Q: What does r2SCAN give for Ti solute at the bcc Mo Σ5 (001) twist grain boundary (A = 0.99 nm² per solute) (remark: this method missed its lab check)?
A: The lowest segregation energy, referenced to a substitutional site in bulk Mo (negative values favour segregation) is 0.11 eV.